Formula, Space group, System, Functional, Remark, Formation energy [eV per atom]
Co1 H6 Rh1, #148, -, optPBE-vdW, doubtful: it includes the strain energy of another functional's geometry, 0.3
MgSc5Mn3Ni3, Imm2, -, hybrid DFT (HSE06), doubtful, -0.2
Ba4HgPb2, R-3m, -, DFT-PBEsol, -, -0.6
Ni3In2Bi, P6/mmm, P6/mmm order with 33% unlike pairs, hybrid DFT (HSE06), doubtful: it includes the strain energy of another functional's geometry, -0.2
Al1 As2 In2 P1, #156, -, PET-OMat-S+D3(BJ) (machine-learned potential), -, -0.2
Ni1 Ru1 W1, #65, -, DFT (r2SCAN), -, 0.1
spinel MgV₂O₄, #227, -, DFT (r2SCAN), not the ground state, -2.8
Ba2WCuO6, I4/mmm, -, DFT-PBEsol, -, -2.4
As3 Sc2 Y1, #139, -, hybrid DFT (HSE06), doubtful: it includes the strain energy of another functional's geometry, -1.7
Cs2 F5 W1, #123, -, DFT (r2SCAN), "doubtful: a missing or small moment may come from starting with too little spin, or none", -2.5
Ca2 Hf1 Nb1 Se6, #123, -, hybrid DFT (HSE06), doubtful: it includes the strain energy of another functional's geometry, -1.2
MgPd6Ga, P4/mmm, -, r²SCAN+D3(BJ)-ATM, -, -0.5
ordered Hg₀.₅Mg₀.₅S₀.₂₅Te₀.₇₅, #47, -, GAM, -, -0.1
ordered Sn₀.₅Ge₀.₅Se, #74, -, PET-OMAD-S (machine-learned potential), -, -0.3
Br1 La1 Ni1 O6, #149, -, DFT (r2SCAN), not the ground state; doubtful: two programs disagree under PBEsol, -1.1
Ag1 Al4 Co2 Ir1, #12, C2/m-ordered, hybrid DFT (HSE06), doubtful: it includes the strain energy of another functional's geometry, -0.4